First-principles data

r2SCAN run on an O dangling bond (backed by one Si) with added CH3 near the interface of SiO2 on Si(001) (model 2), 3.8 Å into the amorphous SiO2 from interface 2 (remark: one site in one model; its depth differs with its charge; the site was built around H, so may be tight; a lower structure may be missing; not checked against measurements) finished: passivation reaction energy (negative if exothermic) exchanging atoms with graphite and H2 molecules (Fermi level at mid-gap of Si) = -1.32 eV, ΔE_pass (from CH₄, 1/2 H₂ released, E_F at Si midgap, negative if exothermic) = -0.08 eV
HSE06 run on C dangling bond (backed by three C, a C on a Si site of the top layer) with added CH3 near the interface of SiO2 on the polar faces of 4H-SiC (model 4), d = 1.1 Å into 4H-SiC, interface 1: SiO₂/Si-face 4H-SiC(0001) (remark: one site in one model; the site was built around H, so may be tight; a lower structure may be missing; its depth differs with its charge; not checked against measurements) finished: passivation reaction energy (negative if exothermic) exchanging atoms with graphite and H2 molecules (Fermi level at mid-gap of 4H-SiC) = -1.60 eV, passivation ΔE (exothermic negative) for reaction with CH₄ giving off 1/2 H₂, Fermi level at gap center of 4H-SiC = -0.23 eV